DFT results

r²SCAN predicts that Y2Cu3 (Cmcm) has a density ρ of 6.24 g/cm^3, a cohesive energy (E_coh) of 4.21 eV per atom and a density of states at the Fermi level of 0.602 per eV per atom.

r²SCAN+rVV10 predicts that AgGaSnO2 (P-3) has a density ρ of 7.16 g/cm^3, an energy relative to competing phases of 148 meV/atom, a cohesive energy (E_coh) of 4.29 eV per atom and a density of states at the Fermi level of 0.08 per eV per atom.